First-principles data

| formula | case | functional | remark | segregation energy relative to an interstitial site in bulk NiAl (negative = favourable) [eV] |
|---|---|---|---|---|
| interstitial C at the coincidence interface of NiAl(110) with two sheets of graphene | most stable interstitial site, one solute atom per 1.04 nm², matched at 9:20 surface cells, rotated by 30°, graphene strained by 0.8% and -1.2% | r2SCAN+rVV10 | not checked against measurements; an idealized interface, with no sites tried inside the graphene | -2.17 |